PBE+D3(BJ) predicts that the neutral point defect Te_S (site 1 of 3) in MoWS₃Te in No. 156 (24-atom host supercell) has an average outward relaxation of the first-neighbor shell around the defect of 0.068 Å and a maximum displacement of a host atom from its unrelaxed position of 0.075 Å. SevenNet-0 (machine-learned potential) predicts that TiNbN2 in P-6m2 has a formation enthalpy of -1.31 eV/atom. DFT (PBEsol) predicts that Si₅C (100) in No. 119 (H-passivated thin film, t = 5.4 Å) has an electron affinity (EA) of 3.90 eV. HSE06@PBE predicts that orthorhombic-I HfO2 in Pbca has a calculated electronic band gap of 5.88 eV. In the lab, HfO2 (amorphous) shows a band gap of 5.7 eV (electron energy loss spectroscopy). DFT-LDA predicts that WGeSi (110) in No. 107 (11.5 Å slab) (remark: doubtful: it includes the strain energy of another functional's geometry) has a surface energy of 2.39 J/m². DFT (PBE) predicts that a 2D slab of Mo₂S₂SeTe (remark: doubtful) has an electron affinity (EA) of 3.49 eV. PET-MAD-S 1.6 (machine-learned potential) predicts that Au₂K₆Si₅Ge₃ in No. 6 has a Voigt–Reuss–Hill shear modulus of 10.82 GPa, a VRH Young's modulus of 28.11 GPa, a highest Γ-point phonon frequency of the simulation cell of 424.9 cm^-1, an excess enthalpy over a mechanical mixture of Pmmn K₃AuGe₄ and Pmmn K₃AuSi₄ of 8.568 meV/atom, a ν_VRH of 0.299 and a vL (polycrystal) of 3.298 km s⁻¹. r2SCAN meta-GGA predicts that the (010) face of Ta₂O₅ (ditantalum pentoxide) in No. 65 (19.4 Å slab) (remark: doubtful: it includes the strain energy of another functional's geometry) has a surface energy of 0.75 J/m². DFT-LDA gives the (11-20) surface of Ga3In2Sb5 in R3m (8.9 Å film) an electron affinity (EA) of 4.01 eV. DFT-LDA gives the point defect O_F in Cu₂NF in No. 115 (25% O doping) an electronic DOS in a window of about ±0.4 eV centered on the Fermi energy of 0.369 states/eV per atom. DFT (PBE) gives the (101) surface of CoNiSi4 in P4/mmm (6.2 Å film) a WF of 4.97 eV. r2SCAN meta-GGA predicts that the neutral point defect V_P in In₃PAsSb in No. 44 (30-atom host supercell) has a calculated HOMO-LUMO energy gap ΔEHL of 0.000 eV. r2SCAN meta-GGA gives TaInS₂Se₂ in No. 14 an electronic DOS in a window of about ±0.4 eV centered on the Fermi energy of 0.256 states/eV per atom. r2SCAN meta-GGA gives a 2D slab of ordered W₀.₅Mo₀.₅Te₂ in No. 31 (1L) a WF of 4.51 eV. DFT (PBEsol) gives a slab cut parallel to the (010) plane of TiSi (titanium monosilicide) (approx. thickness 8 Å, Nb instead of the outermost Ti) a WF of 3.89 eV. HSE06@PBE gives ordered MgS₀.₅Se₀.₅ (112̄0) in No. 156 (6.2 Å slab) a valence band maximum below the vacuum level of 6.78 eV. HSE06@PBE gives the neutral point defect V_Se (site 1 of 3) in a sheet of ordered GaSe₀.₈₇₅S₀.₁₂₅ (32-atom host supercell) an electron affinity (EA) of 4.32 eV. PET-OMat-S+D3(BJ) (machine-learned potential) gives In₄Sb₄SeSTe₁₀ in No. 1 a formation enthalpy of -0.21 eV/atom. SevenNet-l3i5 (machine-learned potential) predicts that Ta₂LiNaO₆ in No. 146 has a Voigt–Reuss–Hill shear modulus of 65.18 GPa, a VRH Young's modulus of 161.7 GPa, an elastic stiffness c11 of 194.2 GPa, an elastic stiffness c12 of 45.56 GPa, an elastic stiffness c13 of 63.46 GPa and an elastic stiffness c33 of 204.2 GPa. r2SCAN meta-GGA predicts that the neutral point defect Sᵢ in ReMoS₂Se₂ in No. 1 (24-atom host supercell) (remark: doubtful: the cells may differ in a second way, such as a distortion that only some of them made, so their differences needn't come from the stated change) has an electronic DOS in a window of about ±0.4 eV centered on the Fermi energy of 0.288 states/eV per atom. r2SCAN+rVV10 predicts that a neutral Mo vacancy (site 1 of 2) in Mo2V2SeTe7 in P3m1 (36-atom cell) has an average outward relaxation of the first-neighbor shell around the defect of -0.084 Å and a maximum displacement of a host atom from its unrelaxed position of 0.093 Å. DFT (PBE) gives the neutral point defect V_Ti (site 2 of 2) in MoTi₃Si₈ in No. 44 (36-atom host supercell) an electronic DOS in a window of about ±0.4 eV centered on the Fermi energy of 0.390 states/eV per atom. LAK predicts that the point defect C_N (next to 4 Cr and 2 Ti) in Cr₂Ti₃ZrN₆ in No. 10 (16.7% C doping) has an electronic DOS in a window of about ±0.4 eV centered on the Fermi energy of 0.307 states/eV per atom, a spin polarisation near the Fermi level of -17.85 %, a total magnetization of the cell of 4.205 μB and a largest local spin magnetic moment μ_spin of 2.475 μB. SevenNet-l3i5 (machine-learned potential) gives AlGa₂InO₆ in No. 146 a Voigt–Reuss–Hill shear modulus of 81.29 GPa, a VRH Young's modulus of 213.0 GPa, an elastic stiffness c11 of 332.6 GPa, an elastic stiffness c12 of 153.8 GPa, an elastic stiffness c13 of 107.4 GPa and an elastic stiffness c33 of 294.1 GPa. DFT (PBE) gives ZnBeSe₂ (110) in No. 122 (7.8 Å slab) a surface energy of 0.38 J/m². DFT (PBE) gives Al₃In₂As₄Sb in No. 160 a cell volume per atom of 27.2 Å³/atom. DFT (PBEsol) gives hcp metallic silver (101̄0) in No. 194 (9.9 Å slab) a surface energy of 0.99 J/m². In the lab, Ag (Fm-3m) shows a mean surface energy of 1.14 J/m² (crystal-vapor). DFT (PBE) predicts that Ga₂Co₆NbHfTa₂ in No. 156 has a calculated electronic band gap of 0.00 eV. r2SCAN meta-GGA gives cubic nickel diphosphide (001) in No. 205 (5.4 Å slab) (remark: doubtful: it includes the strain energy of another functional's geometry) a surface energy of 1.06 J/m². LAK gives Ga substituting for Si (site 2 of 2) in Pd2Si in P-62m (11.1% Ga) an electronic DOS in a window of about ±0.4 eV centered on the Fermi energy of 0.244 states/eV per atom. SevenNet-l3i5 (machine-learned potential) predicts that h-Al₂Ti (010) (18.2 Å slab) has a surface energy of 1.45 J/m². r2SCANh gives the point defect Ca_Na (site 2 of 2) in NaS (disodium disulfide) in No. 63 (doped with 25% calcium and biaxially strained by +1.5% in the (112̄0) plane) (remark: doubtful) a calculated widest band gap in the vicinity of the Fermi level of 0.991 eV.